trinickel diarsenide (Ni₃As₂) (space group Ibam); DFT (r2SCAN); London penetration depth without defects in r2SCAN, with any correction for spin-orbit coupling: 56 nm; coherence length without defects in r2SCAN, with any correction for spin-orbit coupling: 2215 nm; product of λ and the phonons' mean square energy in r2SCAN, with any correction for spin-orbit coupling: 145 meV²; logarithmic mean energy of the phonons that couple: 17.0 meV
TiNiSi-type YPdAl; DFT (r2SCAN); London penetration depth without defects in r2SCAN, with any correction for spin-orbit coupling: 66 nm; coherence length without defects in r2SCAN, with any correction for spin-orbit coupling: 3575 nm; product of λ and the phonons' mean square energy in r2SCAN, with any correction for spin-orbit coupling: 112 meV²; logarithmic mean energy of the phonons that couple in r2SCAN, with any correction for spin-orbit coupling: 12.9 meV
Sc2N (space group R-3m); DFT (r2SCAN); London penetration depth without defects in r2SCAN, with any correction for spin-orbit coupling: 66 nm; coherence length without defects in r2SCAN, with any correction for spin-orbit coupling: 762 nm; product of λ and the phonons' mean square energy in r2SCAN, with any correction for spin-orbit coupling: 547 meV²; logarithmic mean energy of the phonons that couple in r2SCAN, with any correction for spin-orbit coupling: 32.1 meV
Ti₂Pd₃ (space group Cmcm); DFT (r2SCAN); London penetration depth without defects in r2SCAN, with any correction for spin-orbit coupling: 77 nm; coherence length without defects in r2SCAN, with any correction for spin-orbit coupling: 1250 nm; product of λ and the phonons' mean square energy in r2SCAN, with any correction for spin-orbit coupling: 107 meV²; logarithmic mean energy of the phonons that couple in r2SCAN, with any correction for spin-orbit coupling: 11.7 meV